DFT results

Tl3ClBr2 (space group P-6m2, hexagonal), +2.4% biaxial strain parallel to (0001), zero out-of-plane strain
functional: PET-MAD-S 1.6 (machine-learned potential)
total energy per atom referenced to zero strain: 4.478 meV per atom
mean in-plane normal stress in the tension-positive convention: 0.793 GPa

Al2In3P5 (space group R3m, rhombohedral), +2.4% biaxial strain parallel to (0001), zero out-of-plane strain
functional: MACE-MPA-0 (machine-learned potential)
total energy per atom referenced to zero strain: 15.80 meV per atom
mean in-plane normal stress in the tension-positive convention: 4.131 GPa